First-principles data

Calculations on Si on Hf's site next to a vacancy of O in HfO2 [Pca21] (charge +2, at a 3-fold site of O, C1 symmetry, atom: the defect's Si, with 4 O as neighbours) with DFT-r2SCAN (remark: the structure may be metastable in r2SCAN) yield a maximum eigenvalue of the atom's 3×3 on-site Hessian block (all other atoms frozen) of 37.4 eV/Å², a second-largest eigenvalue of the single-atom Hessian (all other atoms frozen) of 34.7 eV/Å² and a smallest eigenvalue of the on-site force-constant matrix with all other atoms held fixed of 28.7 eV/Å².